{"compound": "a free-standing (101) film of 5 cation layers cut from tetragonal (P42/nmc) Hf0.5Zr0.5O2", "system": "indexed on a 3.6 × 3.6 × 5.2 Å cell, Hf and Zr in alternate planes, with 2 H2O taken up on each face per 45 Å² cell", "method": "LDA on r2SCAN+rVV10 geometries", "remark": "the same calculation in r2SCAN+rVV10 missed its lab check; it may have no barrier to the lower form; only metastable", "surface energy (mean of both faces, relative to the crystal and free H2O at 0 K) [J/m2]": 0.3}